DFT (PBE) predicts that Bi2TiAlO6 in P4/mmm (under an applied pressure of 6 GPa) has a volume of 11.4 A^3/atom.
DFT (PBEsol) gives PtAgCu2 in P2/m ((001)-plane biaxial strain: +2%) a volume of 14.2 A^3/atom.
r2SCAN meta-GGA gives ReMoO6 in P4/mmm a volume of 13.4 A^3/atom.
PET-OMat-S (machine-learned potential) predicts that Co2PtNiSi4 in Pm (at 4.5 GPa) has a volume of 12.5 A^3/atom.